First-principles data

When Sc$_{2}$Te$_{3}$(010) surface in Immm (14.4 Å thick layer) is calculated with r2SCAN, the ionization potential is 5.17 eV. We ran PBEsol on Al$_{5}$NP$_{3}$As(010) surface in Imm2 (3.8 Å thick layer) and found that its ionization potential is 5.43 eV. When a sheet of Hf2PtSe4Te2 is calculated with PBEsol (remark: doubtful), the ionization potential is 4.62 eV. We ran v2-sregTM on the (100) surface of Sr2Sb2Te in I4/mmm (8.6 Å film) and found that its ionization potential is 4.37 eV.